Simulation summary

According to r2SCAN, an O atom (neighbours Ga at 1.87 Å (which has 4 O), In at 2.13 Å (4 O), In at 2.16 Å (5 O); 2.76 Å from the defect) at an O vacancy (charge 0; the missing O was bonded to 1 In, 1 Ga and 2 Zn; nearest metals Ga at 1.7 Å, Zn at 1.9 Å, Zn at 2.0 Å, In at 2.9 Å and Ga at 3.2 Å) in In-Ga-Zn oxide (amorphous, 4:2:3 metal atomic ratio) (remark: not checked against measurements; a learned potential made the glass; with the core hole its sign may differ) has an initial-state O 1s binding-energy shift (relative to its element's mean in the defect-free film) of -0.08 eV and an initial-state O 1s binding-energy shift (relative to the same atom without the defect) of 0.22 eV.